Calculated properties

Calculations on Au2K2Se3S (Amm2, #38) with PET-OMat-S (machine-learned potential) yield a B0 of 21 GPa.
With PET-MAD-S 1.6 (machine-learned potential), we obtain for PbZnP2 (P-4m2, #115) a B0 of 64 GPa.
With PBEsol, we obtain for SnRhCoMn (Pmmm, #47) a B0 of 184 GPa.
Calculations on ordered Ba0.25Sr0.75Si2 (R32, #155) with PBEsol yield a B0 of 62 GPa.